First-principles data

LAK ΔSCF on r²SCAN geometries run on In-Ga-O in the amorphous phase (In:Ga at. ratio 1:2), O atom (neighbours Ga at 1.92 Å (which has 5 O), In at 2.13 Å (6 O), In at 2.14 Å (6 O), In at 2.38 Å (6 O)), quenched structure 3, no defects (remark: not checked against measurements; a learned potential made the glass) finished: O 1s XPS binding energy shift vs. the mean over O atoms in the defect-free film = -0.50 eV
HSE06 ΔSCF on r²SCAN geometries run on amorphous In-Ga-Zn-O (In:Ga:Zn = 3:2:1), O atom (neighbours Ga at 1.86 Å (which has 4 O), In at 2.24 Å (5 O), In at 2.26 Å (7 O), In at 2.32 Å (5 O)), quenched structure 6, no defects (remark: not checked against measurements; a learned potential made the glass) finished: O 1s XPS binding energy shift vs. the mean over O atoms in the defect-free film = -0.01 eV
r²SCAN ΔSCF on HSE06 geometries run on amorphous HfO2/amorphous Al2O3 heterostructure, O atom (bonded to 2 Al at 1.77 to 1.78 Å and 1 Hf at 2.04 Å; 3.7 Å from the defect's centre; 1.0 Å into the amorphous Al2O3 from the interface) at interstitial H (charge +1; 0.7 Å into the amorphous HfO2 from the interface) in a stack (remark: atoms' shifts narrowly missed their lab check; one small model of the interface; includes a wider rearrangement of the stack) finished: EB(O 1s, with defect) − EB(O 1s, same atom without defect) = 0.10 eV
PBEsol ΔSCF on HSE06 geometries run on SiO2 on Si0.75Ge0.25(001) pseudomorphic to Si, O atom (bonded to 2 Si at 1.62 to 1.66 Å with an angle of 129°; 5.2 Å from the defect's centre; 0.8 Å into the amorphous SiO2 from the interface) at interstitial H (charge 0; spin moment 1 μB; 0.9 Å into the amorphous SiO2 from the interface) in a stack (remark: atoms' shifts narrowly missed their lab check; one small model of the interface; the alloy is an ordered stand-in; the mean of any spin-split line) finished: EB(O 1s, with defect) − EB(O 1s, same atom without defect) = -0.10 eV
PBEsol ΔSCF on HSE06 geometries run on amorphous Al2O3 on the (001) surface of bixbyite In2O3, O atom (bonded to 1 Al at 1.74 Å and 2 In at 2.08 to 2.20 Å; 3.1 Å from the defect's centre; 0.1 Å into the bixbyite In2O3 from the interface) at an O vacancy with added F (charge +1; 1.4 Å into the amorphous Al2O3 from the interface) in a stack (remark: atoms' shifts narrowly missed their lab check; one small model of the interface) finished: core-level O 1s binding-energy shift (relative to the mean line inside the bixbyite In2O3 without the defect) = 0.71 eV, initial-state part of the O 1s shift (relative to the mean line inside the bixbyite In2O3 without the defect) = 0.07 eV, final-state (screening) part of the O 1s shift (relative to the mean line inside the bixbyite In2O3 without the defect) = 0.64 eV
r²SCAN ΔSCF on HSE06 geometries run on HfO2/SiO2 on Si(001) (model 2), O atom (bonded to 2 Si at 1.63 to 1.64 Å with an angle of 149°; 2.0 Å from the defect's centre; at the Si/SiO2 interface at the channel's upper face) at a Si dangling bond (backed by two Si and one O) with added F (charge 0; 0.1 Å into the amorphous SiO2 from the Si/SiO2 interface at the channel's upper face) in a stack (remark: atoms' shifts narrowly missed their lab check; one small model of the interface) finished: EB(O 1s, with defect) − EB(O 1s, same atom without defect) = 0.15 eV
LAK ΔSCF on r²SCAN geometries run on amorphous In-Ga-Zn-O (In:Ga:Zn = 2:3:1), O atom (neighbours Ga at 1.80 Å (which has 4 O), In at 2.08 Å (5 O), In at 2.12 Å (6 O); 4.0 Å from the defect) at an O vacancy holding two H (charge 0; as two H on metals; the missing O was bonded to 1 In and 2 Ga; nearest metals In at 1.9 Å, Ga at 2.0 Å, Ga at 2.5 Å, Ga at 3.2 Å and Ga at 3.6 Å) (remark: not checked against measurements; a learned potential made the glass; includes a lasting rearrangement of the glass) finished: O 1s XPS binding energy shift vs. the mean over O atoms in the defect-free film = -0.03 eV
r²SCAN ΔSCF on r²SCAN+rVV10 geometries run on hydroxylated (0001) surface of wurtzite ZnO with 5.6 bridging OH groups per nm², O atom (bonded to C; 4.7 Å above the adsorbate-free surface's top heavy atom) of intact adsorbed Mo(CO)6, adsorbed at a surface density of 0.92 × 10¹⁴ per cm² (remark: not checked against measurements; the slab has an unscreened polarization field; a bond of the surface opens) finished: shift in O 1s binding energy from O bonded to C in gaseous hexacarbonylmolybdenum = -4.01 eV, initial-state part of the O 1s shift (relative to O bonded to C in gaseous hexacarbonylmolybdenum) = -2.83 eV, final-state (screening) part of the O 1s shift (relative to O bonded to C in gaseous hexacarbonylmolybdenum) = -1.18 eV
PBEsol ΔSCF on HSE06 geometries run on amorphous HfO2 on amorphous In3GaZn2O8, O atom (bonded to 2 Hf at 2.00 to 2.06 Å and 1 Zn at 2.01 Å; 1.0 Å from the defect's centre; 0.9 Å into the amorphous HfO2 from the interface) at an O vacancy (charge +2; 0.1 Å into the amorphous HfO2 from the interface) in a stack (remark: atoms' shifts narrowly missed their lab check; one small model of the interface; includes a wider rearrangement of the stack; atoms move off their sites) finished: ΔBE(O 1s) vs. the interior mean of defect-free amorphous HfO2 = 0.81 eV, O 1s initial-state shift with respect to the average binding energy in the interior of the amorphous HfO2 without the defect = 0.84 eV, final-state contribution to the O 1s core-level shift relative to the mean line inside defect-free amorphous HfO2 = -0.03 eV
LAK ΔSCF on r²SCAN geometries run on Ga-Zn-O in the amorphous phase (Ga:Zn at. ratio 1:1), O atom (of a hydroxyl; neighbours Zn at 1.96 Å (which has 4 O), Zn at 2.01 Å (4 O), Zn at 2.09 Å (4 O); H at 0.974 Å; 0.97 Å from the defect) at an O vacancy holding two H (charge +2; as one H on metal and a hydroxyl; the missing O was bonded to 2 Ga and 1 Zn; nearest metals Ga at 1.8 Å, Zn at 2.2 Å, Ga at 2.9 Å, Zn at 3.1 Å and Ga at 3.2 Å) (remark: a learned potential made the glass; without the cell's charged background, about 0.2 eV higher per unit of positive charge) finished: O 1s XPS binding energy shift vs. the mean over O atoms in the defect-free film = 1.40 eV
r²SCAN ΔSCF run on amorphous In-Ga-Zn-O (In:Ga:Zn = 4:1:1), O atom (neighbours Zn at 1.94 Å (which has 3 O), In at 2.14 Å (6 O), In at 2.14 Å (6 O); 2.99 Å from the defect) at an O vacancy with one H 2.9 Å away (charge -1; as H on metal; the missing O was bonded to 3 In and 1 Zn; the metals nearest to the vacant site are In at 1.9 Å, In at 2.1 Å, Zn at 2.2 Å, In at 2.2 Å and In at 3.6 Å) (remark: not checked against measurements; a learned potential made the glass; it may ionize in a larger cell; metals trap two of the electrons, and in HSE06 such forms are almost never as stable as charge +1; without the cell's charged background, about 0.2 eV higher per unit of positive charge) finished: O 1s XPS binding energy shift vs. the mean over O atoms in the defect-free film = -0.73 eV
r²SCAN ΔSCF run on rutile titanium dioxide, substitutional iridium on the titanium site (Ir_Ti), charge -1, atom: O with 2 Ti at 1.93 Å and 1 Ir at 2.00 Å, 2.0 Å from the defect (remark: such values missed their lab check) finished: EB(O 1s) − EB(O 1s, perfect crystal) = 0.31 eV, initial-state contribution to the O 1s core-level shift relative to the perfect crystal = 0.36 eV, screening contribution to the O 1s binding-energy shift with respect to the pristine crystal = -0.05 eV
PBEsol ΔSCF on r²SCAN geometries run on HfSiO4 (hafnium silicate) (I4_1/amd, #141), fluorine–silicon complex (F_O–Si_Hf), charge +1, atom: O with 2 Si at 1.67 to 1.70 Å and 1 Hf at 2.20 Å, 1.7 Å from the defect (remark: such values missed their lab check) finished: EB(O 1s) − EB(O 1s, perfect crystal) = 1.70 eV
HSE06 ΔSCF run on overlayer of Al2O3 on (001)-oriented GaAs terminated by gallium atoms, O atom (bonded to 2 Al at 1.82 to 1.91 Å and 1 Ga at 1.95 Å; 3.6 Å from the defect's centre; 1.2 Å into the amorphous Al2O3 from the interface) at a Ga dangling bond (backed by two As and one O) with added Cl (charge 0; 0.2 Å into the GaAs from the interface) in a stack (remark: atoms' shifts narrowly missed their lab check; one small model of the interface) finished: ΔBE(O 1s) vs. the interior mean of defect-free amorphous Al2O3 = -0.67 eV
r²SCAN ΔSCF on HSE06+D3(BJ) geometries run on non-crystalline HfO2 on top of a single MoS2 monolayer, O atom (bonded to 2 Hf at 1.92 to 1.96 Å with an angle of 137°; 4.7 Å from the defect's centre; 6.5 Å into the amorphous HfO2 from the other interface) at an O vacancy (charge 0; 5.1 Å into the amorphous HfO2 from the interface) in a stack (remark: atoms' shifts narrowly missed their lab check; one small model of the interface) finished: ΔBE(O 1s) vs. the interior mean of defect-free amorphous HfO2 = -0.50 eV
PBEsol ΔSCF on r²SCAN+rVV10 geometries run on bare (100)-oriented copper surface, O atom (bonded to C, and to Cu of the surface) of intact adsorbed acetic acid, adsorbed at a surface density of 0.99 × 10¹⁴ per cm² (remark: not checked against measurements) finished: O 1s binding energy shift relative to O bonded to C in gas-phase AcOH (work function of the adsorbate-free surface added) = -1.27 eV